crystal	space group	system	theory	remark	result	experimental value
BaSrRuCdO6	Cm	-	HSE06	doubtful	calculated band gap 0.94 eV	-
ordered Ta0.5Nb0.5PtS3Se	Cm	biaxially strained by -1.5% in the (001) plane	rVV10	without LO-TO splitting	highest zone-center phonon 387 cm⁻¹	-
HgZnS2	Cm	-	r2SCAN	-	volume 22.5 Å³ per atom	-
Ti2TaSi3	Pmmm	-	PBEsol	-	density of states within about 0.2 eV of the Fermi level 0.640 states/eV per atom; resistivity times mean free path, ρλ (mean over directions) 8.160 10⁻¹⁶ Ω m²	-
C3FN	P2_1/m	-	r2SCAN+D3(BJ)	-	lowest optical phonon at the zone centre (negative if imaginary) 59.13 cm⁻¹	-
1T-HfSe2	P-3m1	biaxially strained by +0.75% in the (0001) plane	rev-vdW-DF2	-	volume 25.1 Å³ per atom	-
Ge	Cmcm	-	N12-SX	-	calculated smallest direct gap 0.915 eV	-
Ta2NbC2N	Cm	-	r2SCAN	-	formation energy -0.65 eV per atom	-
Mg5Se2Te3	I-4m2	-	PBEsol	without LO-TO splitting	highest zone-center phonon 296 cm⁻¹	-
InGeGaTe3	P3m1	-	vdW-DF3-opt1	-	density of states within about 0.2 eV of the Fermi level 0.423 states/eV per atom	-
CsYSnCl6	P312	biaxially strained by -1.5% in the (0001) plane	DD-RSH-CAM	-	calculated band gap 6.46 eV	-
Zr3S2Se4	R3	+2% uniaxial deformation along [0001]	r2SCAN+D3(BJ)	-	mean transverse strain -0.094 %	-
Mn3Ge	Fm-3m	-	r2SCAN	-	volume 14.0 Å³ per atom	-
half-Heusler TiIrAs	-	-	PET-OMAD-S+D3(BJ) (machine-learned potential)	-	volume 16.5 Å³ per atom	-
ScInSSe	R3m	-	r2SCAN	-	elastic Debye temperature 237.7 K	-
KAgSe	P6_3/mmc	-	r2SCAN	-	calculated band gap 0.55 eV	-
Eu2PdCuP2	P-6m2	-	MACE-MPA-0 (machine-learned potential)	-	volume 20.3 Å³ per atom	-
CuSn2	R-3m	on the lattice of AuSn2	rMS-RPBEl	-	density of states within about 0.2 eV of the Fermi level 0.486 states/eV per atom	-
InGa5AlSb7	R3m	-	PET-OMat-S (machine-learned potential)	-	lowest optical phonon at the zone centre (negative if imaginary) 23.85 cm⁻¹; mean lattice thermal conductivity at 300 K 10.29 W/(m K); lattice thermal conductivity across the c axis at 300 K 11.41 W/(m K); lattice thermal conductivity along the c axis at 300 K 8.075 W/(m K); mean lattice thermal conductivity at 300 K with a single isotope of each element 10.42 W/(m K)	-
Pb2AsI	R3m	-	MACE-MPA-0 (machine-learned potential)	-	shear modulus (Hill average) 10.48 GPa; Young's modulus (Hill average) 27.98 GPa; elastic constant C11 41.75 GPa; elastic constant C12 20.93 GPa; elastic constant C13 20.02 GPa; elastic constant C33 49.30 GPa	-
Ti4AuAg	P4/mmm	-	r2SCAN	-	lowest optical phonon at the zone centre (negative if imaginary) 72.19 cm⁻¹	-
TiCuB	P-3m1	-	PBEsol	-	density of states within about 0.2 eV of the Fermi level 0.468 states/eV per atom; shear modulus (Hill average) 83.99 GPa; Young's modulus (Hill average) 215.2 GPa; elastic constant C11 327.5 GPa; elastic constant C12 77.56 GPa; elastic constant C13 104.0 GPa	-
MgBi2O6	P4_2/mnm	biaxially strained by +0.5% in the (001) plane	CAM-B3LYP	-	calculated band gap 3.99 eV	MgBi2O6 (P42/mnm): band gap = 1.8 eV (approximate, n-type conducting)
KCdSbI5Br	P1	-	SG4	doubtful	hole mass (harmonic mean over directions) 1.900 m_e	-